DFT results

Calculations on $\mathrm{Al_{Y}}$ (q = 0) (next to 1 Al and 7 Zn) in Y$_6$Zn$_5$Al [Cmmm] (calculated in a cell of 36 atoms) with hybrid DFT (HSE06) yield a density of states within about 0.4 eV of the Fermi energy of 0.565 states/eV per atom.

With hybrid DFT (HSE06), we obtain for La$_5$CoSn [P4/mmm] a density of states within about 0.4 eV of the Fermi energy of 0.891 states/eV per atom.

With hybrid DFT (HSE06), we obtain for Sr$_2$Pd$_3$GaGe$_4$ [C222] a density of states within about 0.4 eV of the Fermi energy of 0.349 states/eV per atom.

Calculations on YSc$_3$Ru$_6$Ni$_2$ [R3m] with DFT (PBEsol) yield a density of states within about 0.4 eV of the Fermi energy of 0.852 states/eV per atom and a ΔE$_{mix}$ vs. R-3m Sc$_2$Ru$_3$Ni and R-3m Y$_2$Ru$_3$Ni of 6.035 meV/atom.

With DFT (PBEsol), we obtain for $\mathrm{N_{i}}$ (q = 0) in Ni$_5$Si [Cmmm] (calculated in a cell of 36 atoms) a density of states within about 0.4 eV of the Fermi energy of 1.066 states/eV per atom and a highest spin moment of any atom of 0.000 Bohr magnetons.

With r2SCAN+SOC, we obtain for a neutral Hf vacancy in HfTi6Sn4 [R-3m] (44-atom cell) a density of states within about 0.4 eV of the Fermi energy of 1.020 states/eV per atom.

With hybrid DFT (HSE06), we obtain for $\mathrm{N_{C}}$ (site 2 of 5) in TiSi$_3$TaC$_5$ [P3m1] (1/20 substitution) a density of states within about 0.4 eV of the Fermi energy of 0.130 states/eV per atom.

With DFT (r2SCAN), we obtain for $\mathrm{As_{Pb}}$ (9-fold site) in Th$_5$Pb$_4$ [P6$_3$/mcm] (1/16 substitution) a density of states within about 0.4 eV of the Fermi energy of 0.751 states/eV per atom.

With DFT (PBEsol), we obtain for Zr6Fe7 [R-3m] a density of states within about 0.4 eV of the Fermi energy of 1.083 states/eV per atom, a spin polarization near E$_F$ of -8.01 %, a shear modulus (VRH average) of 49.93 GPa, an aggregate Young's modulus Y (VRH) of 133.7 GPa, a second-order elastic constant C$_{11}$ of 205.5 GPa and a second-order elastic constant C$_{12}$ of 102.3 GPa.

With EV93, we obtain for Fe$_6$CoNi$_5$Pt$_2$ [Amm2] a density of states within about 0.4 eV of the Fermi energy of 0.943 states/eV per atom, a spin polarization near E$_F$ of -62.84 % and a highest spin moment of any atom of 2.848 Bohr magnetons.

Calculations on Ti$_3$VTe$_8$ [R-3m] with HSE06+D3(BJ) yield a density of states within about 0.4 eV of the Fermi energy of 0.235 states/eV per atom.

Calculations on TiCo$_2$NiSi$_2$ [P2$_1$/m] with DFT (PBEsol) yield a density of states within about 0.4 eV of the Fermi energy of 0.668 states/eV per atom.

Calculations on $\mathrm{Cd_{Al}}$ in Hf$_6$PtAl$_2$ [P-62m] (1/6 substitution) with WC yield a density of states within about 0.4 eV of the Fermi energy of 0.938 states/eV per atom.

With DFT (PBEsol), we obtain for Zn substituting for Al (8-fold site) in BaGa4Al3 [P4/mmm] (8.33% Zn) a density of states within about 0.4 eV of the Fermi energy of 0.286 states/eV per atom.

Calculations on PuP [Fm-3m] with PBEsol+SOC yield a density of states within about 0.4 eV of the Fermi energy of 2.468 states/eV per atom, a highest spin moment of any atom of 4.344 Bohr magnetons and a max. abs. orbital moment on a single atom of 2.880 Bohr magnetons. In experiments on it, the ordered moment is 0.77 μB (NaCl type, for Pu, neutron diffraction).

With r2SCAN+SOC, we obtain for Sr$_5$Bi$_3$ [P6$_3$/mcm] a density of states within about 0.4 eV of the Fermi energy of 0.284 states/eV per atom.

With DFT (PBEsol), we obtain for Ti$_3$RhPt$_2$ [P4/mmm] a density of states within about 0.4 eV of the Fermi energy of 1.029 states/eV per atom, a shear modulus (VRH average) of 78.12 GPa, an aggregate Young's modulus Y (VRH) of 208.9 GPa, a second-order elastic constant C$_{11}$ of 326.2 GPa, a second-order elastic constant C$_{12}$ of 140.3 GPa and a second-order elastic constant C$_{13}$ of 162.6 GPa.

Calculations on Y$_2$RhSi$_3$ [P6$_3$/mmc] with r2SCAN+D3(BJ)-ATM yield a density of states within about 0.4 eV of the Fermi energy of 0.288 states/eV per atom.

Calculations on $\mathrm{Ba_{i}}$ (q = 0) in Ba$_2$FeTaO$_6$ [P4/mmm] (calculated in a cell of 30 atoms) with DFT (r2SCAN) (remark: not the ground state) yield a density of states within about 0.4 eV of the Fermi energy of 0.174 states/eV per atom, a spin polarization near E$_F$ of -59.33 %, a total magnetization of the cell of 13.04 Bohr magnetons and a highest spin moment of any atom of 3.686 Bohr magnetons.

With hybrid DFT (HSE06), we obtain for $\mathrm{Zn_{Cu}}$ in SrAuCuSi$_2$ [I-4m2] (1/5 substitution) a density of states within about 0.4 eV of the Fermi energy of 0.248 states/eV per atom.

With DFT (PBEsol), we obtain for $\mathrm{C_{i}}$ (q = 0) in PdCu [R-3m] (calculated in a cell of 32 atoms) a density of states within about 0.4 eV of the Fermi energy of 0.502 states/eV per atom.

With SOGGA, we obtain for $\mathrm{Zn_{Al}}$ in AuCu$_2$AlS$_4$ [I-42m] (1/4 substitution) a density of states within about 0.4 eV of the Fermi energy of 0.613 states/eV per atom.

Calculations on $\mathrm{V_{Sc}}$ (q = 0) in Sc$_2$ZrO [Cmmm] (calculated in a cell of 36 atoms) with DFT (PBEsol) yield a density of states within about 0.4 eV of the Fermi energy of 0.929 states/eV per atom.

With DFT (PBEsol), we obtain for $\mathrm{Sn_{Ge}}$ (q = 0) in Ru$_2$GeSn [P4/mmm] (calculated in a cell of 32 atoms) a density of states within about 0.4 eV of the Fermi energy of 0.323 states/eV per atom.